Simulation summary

crystal; symmetry; functional; largest local spin magnetic moment μ_spin [μB]
Sn2FeWO6; C2/m; r2SCAN meta-GGA; 3.670